Rh<sub>3</sub>Ge<sub>7</sub> in No. 229, compare: mixture; DFT (LDA); computed E<sub>g</sub> (LDA) 0.00 eV